Computed values

reaction Ru(CH2CHCHCH2)(PhEt)(g) + 24 N2O(g) → Ru(s) + 12 CO2(g) + 8 H2(g) + 24 N2(g), PhEt: ethylbenzene; optB88-vdW//rev-vdW-DF2 (remark: this method missed its lab check, putting depositions too far uphill); E_elec(products) − E_elec(reactants) -56.50 eV; Gibbs free energy change at 200 °C for gaseous reactants and products each at 1 bar -71.62 eV; Gibbs free energy change at 300 °C for gaseous reactants and products each at 1 bar -74.26 eV; Gibbs free energy change at 400 °C for gaseous reactants and products each at 1 bar -76.96 eV
reaction 3/2 Zn(C2H5)2(g) + 1/2 [RhCl3]2(g) → Rh(s) + 3/2 ZnCl2(g) + 3/2 C2H4(g) + 3/2 C2H6(g); RPBE//rev-vdW-DF2 (remark: this method missed its lab check, putting depositions too far uphill); E_elec(products) − E_elec(reactants) -3.96 eV; Gibbs free energy change at 200 °C for gaseous reactants and products each at 1 bar -5.46 eV; Gibbs free energy change at 300 °C for gaseous reactants and products each at 1 bar -5.75 eV; Gibbs free energy change at 400 °C for gaseous reactants and products each at 1 bar -6.03 eV